Simulation summary

Task: estimate the HSE06+D3 result for SbC2N2F5 (Cmcm).
Answer: V/N 16.7 A^3/atom

Task: estimate the r2SCAN result for ScMgNi5 (P3m1, No. 156).
Answer: V/N 12.8 A^3/atom

Q: What does r2SCAN give for La3Ni (Cmcm, No. 63)?
A: The V/N is 31.2 A^3/atom.

Q: What does r2SCAN give for CsMnIrH6 (P212121, No. 19)?
A: The V/N is 12.0 A^3/atom.